Simulation summary

Li3Zr3PdPt2Ga3 in Imm2 | PET-OMat-S+D3(BJ) (machine-learned potential) | polycrystalline transverse sound velocity: 2.721 km s⁻¹ | θD^el: 363.7 K
TiS in P-6m2 | revTPSS | ΔEf: -1.6 eV per atom; vs measured: TiS (P63/mmc): formation enthalpy = -65 kcal/mol (298 K)
NbNiAl in F-43m | DFT-LDA | ΔEf: -0.4 eV per atom
Ca2SnO4 in Pbam, -1.5% biaxial strain in the (001) plane | HISS | calculated band-gap energy: 5.5 eV; vs measured: unstrained Ca2SnO4 (Pbam): band gap = 5.05 eV
NaMoTl2F6 in Fm-3m, +2% biaxial strain in the (111) plane | r2SCAN meta-GGA | maximum local spin moment: 1.971 μ_B | E(ε) − E(0): 2.582 meV atom⁻¹ | average of the two in-plane principal stresses (tension taken as positive): 1.277 GPa
GeSe2O6 in P2_1/c | r2SCAN+D3(BJ) | average ε∞: 3.382 | directionally averaged long-wavelength refractive index: 1.839
Nb3VPt6Zn2 in I4mm | SevenNet-0 (machine-learned potential) | ΔEf: -0.6 eV per atom
HfSnSe3S in Cm | HSE06+D3(BJ) | direction-averaged hole mass mh (harmonic mean): 0.330 mₑ | E_mix (ref. HfSnS4 and HfSnSe4, both P3m1): 4.981 meV atom⁻¹
RbCl2F in P4/mmm | r2SCAN meta-GGA | conduction-band effective mass: 0.54 mₑ
Li4SrSb2 in R-3m | SCAN+rVV10 | direction-averaged hole mass mh (harmonic mean): 0.317 mₑ
FeIr3 in I4/mmm | SevenNet-l3i5 (machine-learned potential) | ΔEf: 0.0 eV per atom
HfPtSe2Te2 in Pm | r2SCAN meta-GGA | DOS within ~0.2 eV of EF: 0.121 states/eV per atom
Mg2AuN in R3m | r2SCAN meta-GGA | DOS within ~0.2 eV of EF: 0.125 states/eV per atom
Ba2PBr in R-3m | r2SCAN meta-GGA | volume: 38 Å3/atom
Na3InI2Cl4 in P-1, +2% biaxial strain in the (001) plane | r2SCAN meta-GGA | lowest zone-center optical phonon frequency (negative if imaginary): 25.54 cm⁻¹
YSc2In2N5 in Cm, +3% biaxial strain in the (001) plane | DD-PBE0 | calculated band-gap energy: 2.0 eV